Q: What does GGA-PBEsol give for monoclinic NiAuSn6Bi2 [P2, monoclinic]?
A: The calculated density is 9.373 g cm⁻³, the mean nearest-neighbour (NN) spacing is 2.744 angstrom, the a is 6.489 angstrom, the unit cell dimension b is 6.494 angstrom, the c is 6.617 angstrom and the conventional unit-cell parameter β is 118.3 deg.

Task: estimate the PET-OMat-S (machine-learned potential) result for monoclinic ordered ZnS0.6Se0.4 [Cm, monoclinic].
Answer: formation energy per atom -0.77 eV atom⁻¹

Q: What does GGA-PBEsol give for NiAs-type nickel monotelluride (-1.5% (0001) biaxial strain, out-of-plane dimension fixed)?
A: The lowest ω_opt(Γ) (< 0 if imaginary) is 116.4 cm-1.

Q: What does PET-MAD-S 1.6 (machine-learned potential) give for orthorhombic TiWSi4 [F222, orthorhombic]?
A: The V/N is 13.5 Å³ per atom.